First-principles data

Formula; Space group; System; Method; Calculated smallest direct gap [eV]; experiment
SnSe2; R-3m; nanosheet, 1-layer; HSE06+D3; 1.923; bulk SnSe2 (CdI2 type (C6), P-3m1): smallest direct gap = 1.62 eV (direct transition, optical absorption)
CsRbH2Cl4 (100); I422; thickness t = 10.7 Å; SG4; 5.270; -